DFT results

* tetragonal Co$_{3}$Ni$_{2}$Si$_{10}$ (I4/mmm, tetragonal): DFT-PBEsol mean density of states in a window of roughly ±0.4 eV centred on E$_{F}$ 0.217 states/eV per atom
* rhombohedral ordered AlAs$_{0.25}$Sb$_{0.75}$ (R3m, rhombohedral): DFT (LDA) bulk modulus 60 GPa